{"compound": "O_i point defect near the interface of a-SiO2 on a-InGaZnO4", "system": "3.0 Å from interface 2 in a-InGaZnO4, coordinated by 1 In and 1 O in the +1 charge state and by 3 In in the -2 charge state", "method": "TASK", "remark": "one site in one model; includes a wider rearrangement of the stack; not converged with the cell's size; its depth differs with its charge; the same calculation in HSE06 missed its lab check", "defect effective U parameter centered on charge state -1 [eV]": -1.38}
{"compound": "non-crystalline In2O3", "system": "In atom (bonded to 5 O; 3.63 Å from the defect) at an O vacancy holding two H (charge 0; as two H on metals; the missing O was bonded to 4 In; nearest metals In at 2.0 Å, In at 2.2 Å, In at 2.3 Å, In at 2.6 Å and In at 3.7 Å)", "method": "r2SCAN", "remark": "not checked against measurements; a learned potential made the glass; with the core hole its sign may differ", "initial-state contribution to the In 1s binding energy shift from the average over In atoms in the defect-free film [eV]": -0.03, "initial-state indium 1s core-electron binding energy minus that of the same atom without the defect [eV]": 0.08}
{"compound": "H_i point defect near the interface of a-Al2O3 on a-InGaZn4O7", "system": "within amorphous InGaZn4O7, 3.9 Å off interface 2, attached to 1 O in charge state q = +1, to 1 In and 1 Zn in charge state q = -1", "method": "HSE06", "remark": "one site in one model; its depth differs with its charge", "net spin magnetic moment in charge state +1 [Bohr magnetons]": 0.00, "shortest bond distance from the H atom, to a neighbouring O, charge state +1 [angstrom]": 0.963, "atomic charge of H in the intrinsic atomic orbital basis, charge state +1 [e]": 0.38}
{"compound": "amorphous In-Ga-Zn oxide (In:Ga:Zn = 10:1:1)", "system": "O atom (bonded to 4 In; 3.55 Å from the defect) at an O vacancy (charge +2; the missing O was bonded to 3 In; nearest metals In at 1.7 Å, In at 2.3 Å, In at 2.4 Å, In at 3.1 Å and In at 3.3 Å)", "method": "LAK on r2SCAN geometries", "remark": "such values missed their lab check; a learned potential made the glass; includes a lasting rearrangement of the glass", "¹⁷O C_Q [MHz]": 0.65}
{"compound": "the gas-phase dissociative electron attachment e⁻ + GeH3(NiPr2) → GeH3 + NiPr2⁻", "method": "PBE0-D3(BJ)//ωB97X-D3(BJ)", "remark": "not checked against measurements", "thermochemical reaction threshold ΔE(0 K) [eV]": 2.16}
{"compound": "the reaction cyclo[C(CC)CHCHCHCHCH]* + O* → cyclo[C(CC)CCHCHCHCH]* + OH* on Mo(111)", "method": "harmonic transition-state theory on rev-vdW-DF2", "remark": "this method missed its lab check on barriers", "log10(kf/s⁻¹) at 200 °C, per site at unit coverages": 1.4, "log10(kf/s⁻¹) at 300 °C, per site at unit coverages": 3.5, "log10(kf/s⁻¹) at 400 °C, per site at unit coverages": 4.9, "common logarithm of the rate constant of the back reaction in s⁻¹ per site, at 300 °C and unit coverages": 5.7}
{"compound": "SiOCH, modeled as methylated amorphous SiO2 with 2.8 Si-CH3 and 1.4 OH per nm²", "system": "reaction O-H* + SiH2(NEt2)2 → O-SiH2(NEt2)* + HNEt2 (SiH2(NEt2)2 = bis(diethylamino)silane) at a full inhibitor layer of (dimethylamino)trimethylsilane (bound by SiMe3(NMe2) + H* → SiC3H9* + C2H7N; 0.7 per nm²), 1.45 nm² slab cell, gas phase at 10 Pa", "method": "transition-state theory on r2SCAN+rVV10", "remark": "not checked against measurements; a higher saddle may lie on the way; an unconfirmed saddle; one patch of a glass that a learned potential made; the by-product is still bonded; the slab may have a lower form; with estimated vibrations", "log kb (base 10, backward reaction, s⁻¹) at 250 °C": 3.7}
{"compound": "diamond cubic Si", "space_group": "Fd-3m", "system": "Ga on Si's site next to a vacancy of Si, net spin 0 μB at charge +1 and 1 μB at charge 0", "method": "HISS", "remark": "such values missed their lab check", "spectral width of the emission at T = 0 K (h⁺ capture, initial q = 0) [eV]": 0.11}
{"compound": "the gas-phase reaction SiH2Br2 → SiBr2 + H2", "method": "optB88-vdW//PBE0-D3(BJ)", "remark": "not checked against measurements", "reaction enthalpy ΔrH at T = 298 K [kJ/mol]": 114.3}
{"compound": "splitting of AlH(CH3)2* into AlH(CH3)* and CH3* on the aluminum-terminated (001) face of theta-CuAl2 after preadsorption of 21.9 copper atoms per square nanometer", "system": "surface cell area 1.46 nm²", "method": "harmonic transition-state theory on RPBE//rev-vdW-DF2", "remark": "the layer has a lower arrangement that the search missed; the surface itself rearranges; counts from the reactant's rearranged layer; the top may be too high, as its layer is in a higher form than the reactant's; the layer is metastable", "log10 of the reaction probability per gas-surface collision at 300 °C": -2.1}
{"compound": "Sn4As3", "space_group": "R-3m", "system": "at the r2SCAN equilibrium geometry", "method": "r2SCAN+SOC + Boltzmann transport with a constant mean free path", "remark": "the same calculation in r2SCAN missed its lab check; without dispersion, so weakly bound layers or chains may lie too far apart; the mean Hall coefficient's sign depends on the scattering that is assumed", "ordinary Hall coefficient R0 at 295 K in a weak field parallel to a (negative for electron-like carriers) [×10⁻¹⁰ m³/C]": 2.86, "295 K low-field ordinary Hall coefficient (B along c, electrons negative, holes positive) [×10⁻¹⁰ m³/C]": 2.96, "orientation-averaged normal Hall coefficient at 295 K (low field, negative for n-type conduction) [×10⁻¹⁰ m³/C]": 2.89}
{"compound": "clean monoclinic HfO2(-111)", "system": "ordered monolayer of the carboxylic acid C13H26O2 (R-COOH → RCOO* + H*, R = dodecyl, H* on a surface anion)", "method": "BEEF-vdW on rev-vdW-DF2 geometries", "remark": "this kind of calculation missed its lab check", "surface coverage giving the lowest energy per molecule, out of 2.29 and 4.58 [molecules/nm²]": 2.29}
{"compound": "fluorinated ZnO(10-10) in the wurtzite structure, 11.9×10¹⁴ F/cm²", "system": "ligand transfer F* + SiCl4 → Cl* + SiFCl3, which hands Cl to a top Zn atom (originally bonded to 4 F and 1 O; already with 1 Cl in place of as many F), 1.34 nm² surface cell", "method": "transition-state theory on rev-vdW-DF2//r2SCAN+rVV10", "remark": "r2SCAN+rVV10 missed its lab check on barriers; the surface is metastable, as it has a lower form", "log10 of the rate per empty site in s⁻¹ for gas-phase reactant at 1 Torr crossing the barrier at 150 °C": -2.5, "log10 of the rate per empty site in s⁻¹ for gas-phase reactant at 1 Torr crossing the barrier at 250 °C": -1.9, "log10 of the rate per empty site in s⁻¹ for gas-phase reactant at 1 Torr crossing the barrier at 350 °C": -1.4, "common logarithm of the elementary-step rate constant in s⁻¹ at 150 °C, referenced to the adsorbed state": 4.7, "common logarithm of the elementary-step rate constant in s⁻¹ at 250 °C, referenced to the adsorbed state": 6.1, "common logarithm of the elementary-step rate constant in s⁻¹ at 350 °C, referenced to the adsorbed state": 7.0}
{"compound": "water-solvated [Hf(C2O4)2(H2O)4] complex", "system": "square antiprismatic, singlet, ligand bound by 4 carboxyl O; ligand, in any protonation state: oxalate", "method": "B3LYP-D4/C-PCM with no outer waters", "highest harmonic frequency [cm^-1]": 3817}
{"compound": "gaseous HfH3", "system": "name: hafnium trihydride", "method": "r2SCAN-D4//ωB97X-D3(BJ)", "remark": "not checked against measurements", "vertical ionization potential [eV]": 7.91, "adiabatic ionisation potential (AIP) [eV]": 7.45, "electron affinity at the fixed neutral geometry [eV]": 0.52}
{"compound": "HfN", "space_group": "Fm-3m", "system": "in tension along [100], other stresses relaxed", "method": "r2SCAN", "remark": "not checked against measurements; in r2SCAN an instability sets in before the peak", "ε_eng at peak tensile stress [%]": 11}
{"compound": "HfZrO4", "space_group": "Pc", "system": "interstitial Pd, an ordered alloy, in the lowest form on its migration path", "method": "r2SCAN", "remark": "a rival form or path lies close; not checked against measurements", "Ω_rel at q = 0 [Å³]": 15.2}
{"compound": "amorphous In-Ga-Zn oxide (In:Ga:Zn = 4:1:1)", "system": "O atom (bonded to 4 In; 3.44 Å from the defect) at an O vacancy holding one H (charge -1; as H on metal; the missing O was bonded to 1 In and 2 Ga; nearest metals Zn at 1.7 Å, In at 1.8 Å, In at 2.3 Å, In at 2.4 Å and Ga at 3.5 Å)", "method": "r2SCAN", "remark": "such values missed their lab check; a learned potential made the glass; metals trap two of the electrons, and in HSE06 such forms are almost never as stable as charge +1", "¹⁷O C_Q [MHz]": 0.75, "quadrupole asymmetry parameter η": 0.55}
{"compound": "wurtzite Al0.67Sc0.33N with La on 16.7% of the cation sites", "system": "(0001) film at +2% biaxial strain, one quasi-random Al24Sc16La8N48 cell", "method": "PBEsol", "remark": "not checked against measurements", "static k value perpendicular to the c-axis at fixed strain": 14.18, "c-axis static dielectric constant, strain-clamped": 19.12}
{"compound": "bare, unpassivated (100) ZrN", "system": "surface Zr atom (bonded to 5 N; 0.1 Å below the surface's top heavy atom; one of 13 alike)", "method": "RPBE ΔSCF on r2SCAN+rVV10 geometries", "remark": "its lab check passed, but had no case like this", "binding energy offset of the zirconium 3d5/2 photoemission peak from the substrate's own peak [eV]": 0.13}
{"compound": "reaction MoO2Cl2* + Si* → MoO2Cl* + SiCl* on Si-terminated hexagonal MoSi2(10-11)", "method": "rev-vdW-DF2", "remark": "this method puts whole depositions too far uphill", "ΔE_rxn (species adsorbed separately) [eV]": -0.30}
{"compound": "sinoite (disilicon dinitride oxide)", "system": "P_N defect", "method": "r2SCAN", "remark": "this charge state isn't settled", "d_min(P–Si), q = -3 [angstrom]": 2.10, "P displacement from the ideal lattice site, charge state -3 [angstrom]": 2.32}
{"compound": "fluorite-type PtGa2", "space_group": "Fm-3m", "system": "r2SCAN structure", "method": "PBEsol + Boltzmann transport with a constant mean free path", "remark": "not checked against measurements", "three-axis average of the transverse orbital MR at a field-mean free path product of 100 T nm [%]": 0.45, "three-axis average of the transverse orbital MR at a field-mean free path product of 1000 T nm [%]": 16, "relative resistivity change from orbital motion in a longitudinal magnetic field, averaged over three axes at Bℓ = 100 T nm [%]": 0.29, "relative resistivity change from orbital motion in a longitudinal magnetic field, averaged over three axes at Bℓ = 1000 T nm [%]": 9.9}
{"compound": "gas-phase reaction Al(CF3)3 → Al(CF3)2 + CF3", "method": "PBE0-D3(BJ)", "remark": "not checked against measurements", "bond-breaking enthalpy at 298 K [kJ/mol]": 288.0, "entropy of reaction at 298 K and 1 bar [J/(mol K)]": 183}